Simulation summary

Formula  Space group  System  Method  Lowest zone-center optical phonon frequency (negative if imaginary) [cm⁻¹]  Average high-frequency dielectric constant  Isotropically averaged refractive index n(λ → ∞)
ordered RaSr0.5Ca0.5Br4  C2/m  +1% [010] uniaxial strain  r²SCAN  -25.08  3.107  1.763